Computed values

Crystal & System & Theory & Remark & Initial-state In 1s binding-energy shift (relative to its element's mean in the defect-free film) [eV] & Initial-state In 1s binding-energy shift (relative to the same atom without the defect) [eV] \\
\hline
amorphous InGaZnO4 & In atom (bonded to 6 O; 4.00 Å from the defect) at interstitial H (charge -1; as H on metal; nearest metals In at 1.7 Å, Ga at 1.9 Å, Ga at 2.9 Å, In at 3.4 Å and In at 3.5 Å) & r2SCAN & not checked against measurements; a learned potential made the glass; usually not the lowest form at this charge; without the cell's charged background, about 0.2 eV higher per unit of positive charge; with the core hole its sign may differ & -0.14 & -0.16 \\
amorphous In-Ga-Zn-O (In:Ga:Zn = 10:1:1) & In atom (bonded to 6 O; 3.60 Å from the defect) at an O vacancy holding one H (charge +1; as H on metal; the missing O was bonded to 3 In; nearest metals In at 1.9 Å, In at 2.2 Å, In at 2.8 Å, In at 3.3 Å and In at 3.6 Å) & r2SCAN & not checked against measurements; a learned potential made the glass; without the cell's charged background, about 0.2 eV higher per unit of positive charge; with the core hole its sign may differ & 0.40 & -0.07 \\
amorphous In-Ga-Zn-O (In:Ga:Zn = 1:4:1) & In atom (with a share of the trapped electrons; neighbours O at 2.13, 2.25, 2.43 and 2.45 Å; nearest metal Zn at 2.62 Å; 3.02 Å from the defect) at interstitial H (charge -1; as a hydroxyl; nearest metals Ga at 2.4 Å, Zn at 2.5 Å, Zn at 2.5 Å, Ga at 2.8 Å and In at 3.0 Å) & r2SCAN & not checked against measurements; a learned potential made the glass; it may ionize in a larger cell; metals trap two of the electrons, and in HSE06 such forms are almost never as stable as charge +1; without the cell's charged background, about 0.2 eV higher per unit of positive charge; with the core hole its sign may differ & -0.24 & -0.53 \\
amorphous In-Ga-Zn oxide (In:Ga:Zn = 2:1:1) & In atom (bonded to 5 O; 3.45 Å from the defect) at interstitial H (charge -1; as H on metal; nearest metals In at 1.8 Å, Ga at 2.4 Å, In at 2.6 Å, In at 3.2 Å and Zn at 3.4 Å) & r2SCAN & not checked against measurements; a learned potential made the glass; usually not the lowest form at this charge; includes a lasting rearrangement of the glass; without the cell's charged background, about 0.2 eV higher per unit of positive charge; with the core hole its sign may differ & -0.28 & -0.07 \\